[r²SCAN+rVV10] clean (110) face of TiO₂ in the rutile structure, surface O atom (bonded to 2 Ti, and to Hf of the adsorbate; level with the adsorbate-free surface's top heavy atom; one of 2 alike) beside the adsorbed product of the step HfCl4 → HfCl3* + Cl*, adsorbed at an areal density of 0.87/nm² (remark: the product may have lower forms): smallest bond length d(O–Ti) = 1.94 Å, distance from O to its farthest bonded Ti neighbor = 2.05 Å, r(O_surf–Hf_ads) = 2.03 Å